Simulation summary

According to HSE06 ΔSCF on r2SCAN+rVV10 geometries, an F atom (bonded to C; one of 5 alike) of intact adsorbed hexafluoroacetylacetone (enol) on hydroxylated (-111) face of monoclinic-phase HfO2 bearing 2.3 terminal and 2.3 bridging OH groups per square nanometer (at a coverage of 0.76/nm²) (remark: not checked against measurements; at best metastable, as a reacted form is lower; a bond of the surface opens) has a F 1s binding energy shift with respect to F bonded to C in Hhfac vapor, average of 5 like atoms of -0.96 eV.